{"formula": "Pd9CuAu2", "sg": "P4/mmm", "xc": "DFT-r2SCAN", "B_0 [GPa]": 175}
{"formula": "Sc4GeCAs", "sg": "I4mm", "xc": "DFT-r2SCAN", "B_0 [GPa]": 98}
{"formula": "NbV3C2As2", "sg": "No. 156", "xc": "DFT-r2SCAN", "B_0 [GPa]": 214}
{"formula": "AgCu2TaSe4", "sg": "No. 111", "xc": "r2SCAN+rVV10", "B_0 [GPa]": 34}
{"formula": "CaAs", "sg": "No. 189", "xc": "r2SCAN+rVV10", "B_0 [GPa]": 52}
{"formula": "Sc3Rh2Al", "sg": "No. 123", "xc": "DFT-r2SCAN", "B_0 [GPa]": 116}
{"formula": "Ca3Ag4Ga2", "sg": "No. 12", "xc": "DFT-r2SCAN", "B_0 [GPa]": 53}
{"formula": "uklonskovite (NaMg(SO4)F·2H2O)", "xc": "DFT-r2SCAN", "B_0 [GPa]": 47}
{"formula": "LaScNi2Al4", "sg": "No. 38", "xc": "DFT-r2SCAN", "B_0 [GPa]": 84}
{"formula": "C13H14Br2Ti", "sg": "No. 15", "xc": "r2SCAN+rVV10", "B_0 [GPa]": 12}
{"formula": "Mo2RhB2", "sg": "No. 71", "xc": "DFT-r2SCAN", "B_0 [GPa]": 310}
{"formula": "C14H9ClN2", "sg": "No. 4", "xc": "r2SCAN+rVV10", "B_0 [GPa]": 14}
{"formula": "CrFeB", "sg": "Ima2", "xc": "DFT-r2SCAN", "B_0 [GPa]": 211}
{"formula": "YFe2AsN", "sg": "Cmcm", "xc": "DFT-r2SCAN", "B_0 [GPa]": 135}
{"formula": "Ca3HfPt4", "sg": "No. 123", "xc": "DFT-r2SCAN", "B_0 [GPa]": 92}
{"formula": "MgAlSi", "sg": "No. 62", "xc": "DFT-r2SCAN", "B_0 [GPa]": 74}